Computed values

## Eu2OCl3 (C2/m), 151Eu Mössbauer spectrum
r2SCAN meta-GGA results
mean isomer shift against EuF3: -5.9 mm/s

## ordered Rb0.5Li0.5Te0.5S1.5 (Cmcm)
HSE06 hybrid DFT results
calculated band gap: 0.31 eV

## BaPt4In4 (P42/nmc)
r2SCAN meta-GGA results
colour CIELAB (L*): 82
colour CIELAB (a*): 0.00
colour CIELAB (b*): 8
colour CIELAB (C*): 8

## PtSiP (P21)
r2SCAN meta-GGA results
calculated least direct gap: 0.69 eV
calculated band gap with spin-orbit coupling: 0.19 eV

## YMg2Cu2 (I4/mmm)
r2SCAN meta-GGA results
remark: metallic, and in good metals electrons carry most of the heat
bulk over shear modulus: 2.74
longitudinal sound speed: 4.69 km/s
transverse sound speed: 2.32 km/s
mean sound speed: 2.61 km/s
Debye temperature: 289 K
minimum lattice thermal conductivity: 0.72 W/(m K)

## Ba2Co(OH)6 (P21/c)
r2SCAN+U shifted to the HSE06 gap results
refractive index at long wavelengths: 1.73
electronic permittivity: 3.00
refractive index at 589 nm: 1.75
birefringence at long wavelengths: 0.008
birefringence at 589 nm: 0.008
Abbe number: 51

## C10H10ClCrNO3 (P-1)
r2SCAN+rVV10 results
mean Bader charge (N): -1.37 e
mean Bader charge (H): 0.14 e
mean Bader charge (Cr): 2.09 e
mean Bader charge (C): 0.09 e
mean Bader charge (O): -0.81 e
mean Bader charge (Cl): -0.55 e

## Y2Ni3PdP4 (P-4m2)
r2SCAN meta-GGA results
electrons per atom (filled shells, Y 4d): 2.3
electrons per atom (filled shells, Ni 3d): 8.8
band centre from the Fermi level (filled shells, Ni 3d): -2.73 eV
electrons per atom (filled shells, Pd 4d): 9.2
band centre from the Fermi level (filled shells, Pd 4d): -4.24 eV
electrons per atom (filled shells, P 3p): 3.7

## MgRh3B2 (P6/mmm)
r2SCAN meta-GGA results
shear modulus: 104 GPa
Young's modulus: 270 GPa
Poisson ratio: 0.29
density: 7.86 g/cm³
hydrostatic bulk modulus: 217 GPa
universal anisotropy index: 0.29

## Sc5Mg4Zn2 (Pbam)
r2SCAN meta-GGA results
magnetisation: 0.042 T
spin polarisation at Fermi level: 10 %

## Ra3In2Bi4 (C2/m)
r2SCAN+rVV10 results
band centre from the Fermi level (filled shells, Bi 6p): -1.91 eV

## Y5Mg (Cm)
r2SCAN meta-GGA results
states at the Fermi level: 1.01 per eV per atom

## Sc4In2CN (P-3m1)
r2SCAN meta-GGA results
interband ε2 (0.5 eV): 44
interband ε2 (0.75 eV): 25
interband ε2 (1 eV): 21
interband ε2 (1.25 eV): 16
interband ε2 (1.5 eV): 14
interband ε2 (2 eV): 12

## ScRh2Sn2 (Pmmn)
r2SCAN meta-GGA results
formation energy: -0.77 eV per atom

## BaIr4Sn6 (I-42m)
r2SCAN meta-GGA results
states at Fermi level with spin-orbit coupling: 0.20 per eV per atom

## MgBeTe2 (I-42d)
r2SCAN+rVV10 shifted to the HSE06 gap results
onset of direct absorption at 1 per μm: 3.89 eV
calculated onset above band gap: 1.04 eV
onset of direct absorption at 10 per μm: 4.24 eV
direct absorption at 589 nm: 0.00 per μm
efficiency of an ideal solar cell 0.5 μm thick by direct absorption: 0.1 %

## Cr4N (I41md)
r2SCAN meta-GGA results
remark: metallic, and in good metals electrons carry most of the heat
bulk over shear modulus: 1.26
longitudinal sound speed: 6.23 km/s
transverse sound speed: 3.86 km/s
mean sound speed: 4.26 km/s
Debye temperature: 552 K
minimum lattice thermal conductivity: 1.5 W/(m K)

## CrTiO4 (P2/c)
r2SCAN+U results
elastic constant (C44): 90.5 GPa
elastic constant (C55): 147 GPa
elastic constant (C66): 115 GPa
elastic constant (C15): 5.7 GPa
elastic constant (C25): -22.9 GPa
elastic constant (C35): -12.1 GPa

## TlCuMn2Cl8 (P-3)
r2SCAN+U+rVV10 results
mean Bader charge (Tl): 0.80 e
mean Bader charge (Cu): 1.10 e
mean Bader charge (Mn): 1.44 e
mean Bader charge (Cl): -0.60 e

## CsRbAgCl4 (Cmcm)
HSE06 hybrid DFT results
calculated band gap: 0.00 eV

## Cs3Rb2KH6 (C2/m)
r2SCAN+rVV10 results
hole mass (at 25° from [10−1]): 0.69 m_e
hole mass (along b): 1.1 m_e
hole mass (at 16° from [101]): 1.3 m_e

## La2AgGa3Al4 (P-4m2)
r2SCAN meta-GGA results
reflectance (450 nm): 57 %
reflectance (550 nm): 59 %
reflectance (633 nm): 60 %
reflectance (650 nm): 60 %

## Na7NbP4 (Pmn21)
r2SCAN meta-GGA results
formation energy: -0.62 eV per atom

## CuSnSeF (P4/nmm)
HSE06 hybrid DFT results
calculated least direct gap: 1.99 eV
calculated band gap with spin-orbit coupling: 1.23 eV
calculated least direct gap with spin-orbit coupling: 1.90 eV